Simulation summary

We ran r2SCAN+rVV10 on a C atom (bonded to 3 H and S) of intact adsorbed MeSO3H on dried amorphous SiO2, with strained, exposed Si and 1.4 free OH per nm² (coverage 0.69 per nm²) (remark: one small patch, and a learned potential made the glass; the surface is metastable, as it has a lower form; at best metastable, as a reacted form is lower) and found that its C-H bond distance is 1.09 Å, its C-S bond distance is 1.76 Å and its height relative to the topmost heavy atom of the surface before adsorption is 0.4 Å. When a C atom (bonded to H and 2 C; one of 5 alike) of intact adsorbed aniline on Mo(110), with half a layer of O in threefold hollows (2×1) (coverage 0.89 per nm²) is calculated with r2SCAN+rVV10, the C-H bond distance is 1.08 Å, the d(C–C) is 1.39 Å and the height relative to the topmost heavy atom of the surface before adsorption is 3.1 Å.